FrNb(PO4)2 (space group C2/m) / HSE / calculated minimum vertical gap between the valence and conduction bands 4.34 eV / calculated band gap with SOC 4.18 eV / calculated direct band gap with SOC 4.31 eV
RbKV2Br8 (space group R-3) / HSE / calculated minimum vertical gap between the valence and conduction bands 3.23 eV
Li3PuCl7 (space group Cm) / r2SCAN+U / calculated minimum vertical gap between the valence and conduction bands 1.20 eV / calculated band gap with SOC 1.27 eV
PuTcF7 (space group P21) / HSE / calculated minimum vertical gap between the valence and conduction bands 2.23 eV